Calculated properties

r²SCAN+rVV10//rev-vdW-DF2 run on MoO2I2* on CH3-precovered Mo(110), 7.1 CH3 nm⁻², 1.12 nm² of surface per periodic cell (remark: the same calculation in rev-vdW-DF2 missed its lab check on clean surfaces; it may split as it lands) finished: adsorption energy penalty vs. the clean surface (positive = weaker binding) = 3.04 eV
r²SCAN+rVV10 run on vacancy-compensated Ba-doped Hf0.5Zr0.5O2 in the antipolar Pbca structure, 3.12% Ba on cation sites, 1.56% V_O on O sites, in-plane lattice fixed to the polar phase's (111) plane at +2% biaxial strain, most stable orientation of this phase, one Zr16Hf15BaO63 special quasirandom structure finished: mean Bader charge on Ba atoms = 1.55 e, mean Bader charge on Hf atoms = 2.73 e, mean Bader charge on Zr atoms = 2.69 e, mean Bader charge on O atoms = -1.36 e
rev-vdW-DF2 on r²SCAN+rVV10 geometries run on Si30C10O55H30 supercell representing OSG (SiCOH) with 1 terminal methyl per 3 Si, reaction Si-O + HBr → Si-Br + H-O of one molecule with one Si-O bond, arithmetic mean across 3 typical bonds (remark: the same calculation in r2SCAN+rVV10 missed its lab check on reaction energies; the glass is a bond-switching model; at some sites the attacked bond doesn't fully break) finished: ΔEr with respect to the isolated gas molecule and the empty glass host (exothermic if < 0) = 1.20 eV
HSE06 run on O-vacancy defect near the HfO2(100) (orthorhombic)/SiO2 (amorphous) interface, 3.0 Å into the orthorhombic HfO2 from interface 1, total charge +1, reaction: H in the O vacancy → the vacancy + H on a nearby anion (remark: one path at one site in one model; not checked against measurements) finished: forward reaction barrier = 2.93 eV, back-reaction barrier, Eb,rev = 1.15 eV, ΔE_rxn = 1.78 eV
r²SCAN on HSE06 geometries run on BN (F-43m, cubic), O_N–V_B pair, charge -1, spin 1/2, about Cs symmetry, nucleus: O with 3 B at 1.52 Å, part of the defect, 2.82 Å from the atom with the most spin finished: nuclear quadrupole coupling constant of ¹⁷O = 8.36 MHz, spin-up minus spin-down electron count in the atom's Voronoi cell = 0.002 electrons
transition-state theory on PBEsol with r²SCAN+rVV10's prefactor run on a single Mn adatom on Al(100) (remark: the same calculation in r2SCAN+rVV10 missed its lab check on barriers; the prefactor is assumed, and may be tenfold off) finished: exchange rate per path with a surface atom at 25 °C = 1.3e+11 s⁻¹, exchange rate per path with a surface atom at 100 °C = 2.8e+11 s⁻¹
r²SCAN ΔSCF on r²SCAN+rVV10 geometries run on amorphous Ta2O5 with 4.7 OH groups/nm², surface O atom (bonded to H and Ta, and to Al of the adsorbate; 0.8 Å below the adsorbate-free surface's top heavy atom) beside the adsorbed product of the step O-H* + O-AlMeCl* → (O)2AlCl* + CH4 (earlier: AlMe2Cl monomer binds at O-H and loses Me as CH4), adsorbed at an areal density of 0.79/nm² (remark: its lab check passed, but had no case like this; one small patch, and a learned potential made the glass; the surface is metastable, as it has a lower form; the product may have lower forms) finished: O 1s BE (vs. E_vac of the adsorbate-free surface, one-point calibration to experiment) = 537.66 eV, ΔBE(O 1s) vs. the substrate peak = 2.43 eV, initial-state part of BE(O 1s) − BE(substrate O 1s) = 0.78 eV, final-state contribution to the O 1s core-level shift relative to the substrate peak = 1.65 eV
HSE06 run on beta-Ga2O3, Ca_Ga–V_Ga pair, ground-state structure at each charge state q (remark: the supercell may bias an open shell's anisotropy; not checked against measurements) finished: hydrostatic strain-induced shift in formation energy for charge state q = -1 at ΔV/V = -1.5%, with EF at the valence band maximum = 190 meV, hydrostatic strain-induced shift in formation energy for charge state q = -1 at ΔV/V = +1.5%, with EF at the valence band maximum = -215 meV, E_form(ε_biax = -2%) − E_form(ε_biax = 0), (001) plane, q = -1, EF = EV = 527 meV, E_form(ε_biax = +2%) − E_form(ε_biax = 0), (001) plane, q = -1, EF = EV = -798 meV, strain-induced shift in formation energy for charge state q = -1 with EF at the valence band maximum, uniaxial stress along [100], ε = -1% = 98 meV, strain-induced shift in formation energy for charge state q = -1 with EF at the valence band maximum, uniaxial stress along [100], ε = +1% = -112 meV
G0W0@ωB97X-D3(BJ)//ωB97X-D3(BJ) run on gaseous Rh(iPr-amd)(CO), name: carbonyl(N,N'-diisopropylacetamidinato)rhodium (remark: not checked against measurements) finished: vertical ionization energy from occupied level 31 (counted from the HOMO, degenerate levels as one) = 33.7 eV
harmonic transition-state theory on rev-vdW-DF2 run on bond scission step Si(CH3)3(OC(CH3)(CHC(CH3)(O)))(ad) → Si(CH3)2(OC(CH3)(CHC(CH3)(O)))(ad) + CH3(ad) at the (111) face of Pt (remark: this method missed its lab check on barriers) finished: log₁₀ of the forward rate constant kf (s⁻¹) at 200 °C = 0.0, log₁₀ of the forward rate constant kf (s⁻¹) at 300 °C = 1.9, log₁₀ of the forward rate constant kf (s⁻¹) at 400 °C = 3.3, log10 kb (s⁻¹ per site, unit coverages) at 300 °C = -7.4, base-10 logarithm of the reactive sticking coefficient at 300 °C = -2.6
optB88-vdW//rev-vdW-DF2 run on AlH(CH3) adsorbed on Al-terminated RuAl(100) precovered with 1.9 dmbd per nm², 1.61 nm² cell, dmbd: 2,3-dimethylbutadiene (remark: the same calculation in rev-vdW-DF2 missed its lab check on clean surfaces; the program warned about an electronic state; the clean surface's cell may differ in width) finished: adsorption energy penalty vs. the clean surface (positive = weaker binding) = -0.26 eV
HSE06 run on hexagonal GaN, Ca_Ga–F_N pair, ground-state structure at each charge state q (remark: not checked against measurements) finished: (+/−) defect level above the top of the valence band = 3.13 eV, pressure derivative of the (+1/-1) level position above the valence-band maximum = 1 meV/GPa, pressure dependence of the (+1/-1) level depth below EC, d(EC − ET)/dP = 37 meV/GPa